First-principles data

* ZrTa$_{2}$Fe$_{3}$ [P4/mmm, tetragonal]: TPSS mean density of states in a window of roughly ±0.2 eV centred on E$_{F}$ 0.732 states/eV per atom, spin polarization near the Fermi level 62.07 %, maximum local spin moment 1.013 Bohr magnetons
* SrCoGaO$_{6}$ [P312, trigonal], keeping the SrIrGaO$_{6}$ lattice: OFR2 mean density of states in a window of roughly ±0.2 eV centred on E$_{F}$ 0.731 states/eV per atom, spin polarization near the Fermi level -100 %, maximum local spin moment 1.239 Bohr magnetons
* Fe$_{6}$AlSi [P4/mmm, tetragonal]: HSE06 (remark: doubtful: it relaxed to a cell whose proportions differ from the given one's by over 8%) mean density of states in a window of roughly ±0.2 eV centred on E$_{F}$ 0.446 states/eV per atom, spin polarization near the Fermi level -47.10 %, elastic tensor component C$_{11}$ 155.9 GPa, elastic tensor component C$_{12}$ 134.1 GPa, elastic tensor component C$_{13}$ 133.8 GPa, elastic tensor component C$_{33}$ 172.9 GPa
* In2Te [Fmm2], +5.4% shear strain between [100] and [010]: HSE06 mean density of states in a window of roughly ±0.2 eV centred on E$_{F}$ 0.243 states/eV per atom, avg. Fermi velocity v$_{F}$ 7.932 10⁵ m/s
* Pd$_{3}$Pt [P6$_{3}$/mmc, hexagonal]: WC mean density of states in a window of roughly ±0.2 eV centred on E$_{F}$ 2.169 states/eV per atom
* Pd7Cd [Fm-3m], +2.4% biaxial strain in the (110) plane: r²SCAN mean density of states in a window of roughly ±0.2 eV centred on E$_{F}$ 1.353 states/eV per atom, strain energy 13.06 meV atom⁻¹, mean in-plane stress σ$_{∥}$ (positive = tensile) 5.666 GPa
* Li$_{7}$Cu [Cmmm, orthorhombic], shear strain of +4.5% between the [010] and [100] directions: r²SCAN mean density of states in a window of roughly ±0.2 eV centred on E$_{F}$ 0.347 states/eV per atom, strain energy 0.971 meV atom⁻¹, shear stress τ 0.438 GPa
* Mn$_{7}$Co [R$\bar{3}$m, rhombohedral]: LDA mean density of states in a window of roughly ±0.2 eV centred on E$_{F}$ 1.362 states/eV per atom, spin polarization near the Fermi level -49.37 %, maximum local spin moment 3.685 Bohr magnetons
* orthorhombic molybdenum monoboride, -1.6% [010] uniaxial strain: r2SCAN+D3(BJ)-ATM (remark: doubtful: the k-mesh, or the interpolation on it, may be too coarse) mean density of states in a window of roughly ±0.2 eV centred on E$_{F}$ 0.411 states/eV per atom, avg. Fermi velocity v$_{F}$ 6.097 10⁵ m/s
* Nb$_{3}$Ru$_{3}$Ga$_{2}$ [R3m, rhombohedral], keeping the V$_{3}$Ru$_{3}$Ga$_{2}$ lattice: optB88-vdW mean density of states in a window of roughly ±0.2 eV centred on E$_{F}$ 0.706 states/eV per atom
* Hf$_{3}$TiPt$_{6}$ [Amm2, orthorhombic]: r2SCAN+rVV10 mean density of states in a window of roughly ±0.2 eV centred on E$_{F}$ 0.473 states/eV per atom
* La2Pt4InSi3 [P-4m2]: GGA-PBEsol (remark: doubtful) mean density of states in a window of roughly ±0.2 eV centred on E$_{F}$ 0.499 states/eV per atom
* Nb3Au [Pm-3n]: optB88-vdW mean density of states in a window of roughly ±0.2 eV centred on E$_{F}$ 1.483 states/eV per atom, G$_{VRH}$ 62.73 GPa, Young's modulus (Voigt–Reuss–Hill average) 169.7 GPa, elastic tensor component C$_{11}$ 354.2 GPa, elastic tensor component C$_{12}$ 110.0 GPa, elastic tensor component C$_{44}$ 38.80 GPa
* Sc$_{2}$Te [P6$_{3}$mc, hexagonal]: WC mean density of states in a window of roughly ±0.2 eV centred on E$_{F}$ 1.408 states/eV per atom
* Pt$_{6}$InAl [P4/mmm, tetragonal]: LDA mean density of states in a window of roughly ±0.2 eV centred on E$_{F}$ 0.743 states/eV per atom
* Ta$_{3}$MgN [Cmcm, orthorhombic]: r2SCAN+SOC mean density of states in a window of roughly ±0.2 eV centred on E$_{F}$ 0.274 states/eV per atom